CaGa4 (space group I4/mmm) / r²SCAN / imaginary dielectric function ε2 (interband only) at 3 eV 23 / imaginary dielectric function ε2 (interband only) at 5 eV 5.5
orthorhombic BaSr₃Si₂ (space group Pmc2₁) / r²SCAN / bandgap (r2SCAN, SOC not included) 0.34 eV
monoclinic C₂H₅N₄O₃PZn (space group C2/c) / r2SCAN + spin-orbit coupling / magnitude of the valence-band spin splitting 0.00 meV / valence-band spin-splitting strength αv 0.00 eV Å / magnitude of the conduction-band spin splitting 0.00 meV / coefficient α of the linear-in-k spin splitting in the conduction band 0.00 eV Å
tetragonal Sc₆C₂Bi₃ (space group I4/mmm) / r²SCAN / imaginary dielectric function ε2 (interband only) at 0.5 eV 30 / imaginary dielectric function ε2 (interband only) at 0.75 eV 19 / imaginary dielectric function ε2 (interband only) at 1 eV 10 / imaginary dielectric function ε2 (interband only) at 1.25 eV 10 / imaginary dielectric function ε2 (interband only) at 1.5 eV 8.3 / imaginary dielectric function ε2 (interband only) at 2 eV 11
monoclinic Cs₂HgSnI₄ (space group C2/m) / r2SCAN+rVV10 / mean Cs Bader volume 38.5 Å3 / mean Hg Bader volume 42.3 Å3 / mean Sn Bader volume 26.1 Å3 / mean I Bader volume 51.9 Å3
tetragonal K₃Cu₂Br₂Cl₅ (space group I4/mmm) / r²SCAN / Weiss temperature -104 K
trigonal InGaSiF₆ (space group P3m1) / r²SCAN / E(VB) − E(VB−1) 0.27 eV
cubic ScHfNiCu (space group F-43m) / r²SCAN / mean Bader charge on scandium atoms 1.53 e / mean Bader charge on hafnium atoms 1.35 e / mean Bader charge on nickel atoms -1.59 e / mean Bader charge on copper atoms -1.29 e